Computed values

compound & space group & case & functional & remark & surface energy [J/m2] & expt. \\
\hline
orthorhombic TaTi$_2$C$_3$ & No. 71 & (010) slab, 4.4 Å slab & PET-MAD-S 1.6 (machine-learned potential) & - & 2.02 & - \\
rutile vanadium dioxide & - & (100) slab, 9.1 Å slab & DFT-PBEsol & doubtful & 0.69 & - \\
orthorhombic VRuO$_4$ & No. 65 & (010) slab, 13.3 Å slab & PET-MAD-S 1.6 (machine-learned potential) & - & 0.67 & - \\
A-type lanthanum oxide & - & (0001) slab, 12.1 Å slab & DFT-PBE & doubtful: it includes the strain energy of another functional's geometry & 0.59 & - \\
orthorhombic ordered PtGe$_{0.5}$Si$_{0.5}$ & No. 31 & (100) slab, 7.2 Å slab & WC & doubtful: it includes the strain energy of another functional's geometry & 1.60 & - \\
dhcp palladium & - & (0001) slab, 11.3 Å slab & optB88-vdW & - & 1.58 & Pd (fcc, Fm-3m): mean surface energy = 2.1 J/m² \\
tetragonal Mn$_2$CoNi & No. 123 & (110) slab, 4.0 Å slab & PET-OMat-S (machine-learned potential) & - & 2.14 & - \\
Au3Cu & Pm-3m & (111) surface, 9.2 Å film & DFT-PBEsol & - & 1.06 & - \\
orthorhombic Hf$_2$TiCN$_2$ & No. 44 & (010) slab, 9.0 Å slab & MACE-MPA-0 (machine-learned potential) & - & 1.56 & - \\
orthorhombic W$_2$Ag & No. 69 & (001) slab, 13.9 Å slab & DFT (LDA) & - & 4.15 & - \\
rhombohedral LiAlPI & No. 160 & (11$\bar{2}$0) slab, 6.3 Å slab & vdW-DF-cx & doubtful: it includes the strain energy of another functional's geometry & -0.12 & - \\
PtS2 & Pa-3 & (110) surface, 10.3 Å film & DFT-PBE & doubtful: it includes the strain energy of another functional's geometry & 0.21 & - \\
orthorhombic Si$_2$CGe & No. 31 & (100) slab, 8.4 Å slab & PET-OMat-S (machine-learned potential) & - & 0.60 & - \\
rhombohedral Ga$_2$NP & No. 160 & (11$\bar{2}$0) slab, 3.6 Å slab & PET-OMat-S (machine-learned potential) & - & 0.36 & - \\
B2 MgAu & No. 221 & (110) slab, 20.8 Å slab & PBE+D3 & doubtful: it includes the strain energy of another functional's geometry & 1.41 & - \\
cubic AgPb & No. 221 & (110) slab, 12.9 Å slab & DFT-PBEsol & doubtful: it includes the strain energy of another functional's geometry & 0.55 & - \\
cubic Cs$_2$YAgF$_6$ & No. 225 & (110) slab, 13.3 Å slab & rev-vdW-DF2 & doubtful: it includes the strain energy of another functional's geometry & 0.39 & - \\
tetragonal dihafnium silicide & No. 140 & (101) slab, 14.0 Å slab & WC & doubtful: it includes the strain energy of another functional's geometry & 2.45 & - \\
orthorhombic CsAuO & No. 63 & (100) slab, 11.6 Å slab & DFT-PBE & doubtful: it includes the strain energy of another functional's geometry & 0.21 & - \\
monoclinic ordered In$_{0.25}$Ga$_{0.75}$As$_{0.25}$P$_{0.25}$Sb$_{0.5}$ & No. 8 & (010) slab, 6.3 Å slab & DFT-r2SCAN & doubtful: it includes the strain energy of another functional's geometry & 0.60 & - \\
hexagonal manganese antimonide & No. 194 & (10$\bar{1}$0) slab, 3.4 Å slab & vdW-DF2 & doubtful: it includes the strain energy of another functional's geometry & 0.48 & - \\
PdNiSi2 & Pmn21 & (100) surface, 10.2 Å film & RPBE & doubtful: it includes the strain energy of another functional's geometry & 1.38 & - \\
rhombohedral CuZnSe$_2$ & No. 160 & (11$\bar{2}$0) slab, 5.9 Å slab & r2SCAN+D3(BJ) & doubtful: it includes the strain energy of another functional's geometry & 0.67 & - \\
tetragonal Zr$_2$N & No. 136 & (001) slab, 6.6 Å slab & DFT-PBEsol & - & 2.44 & - \\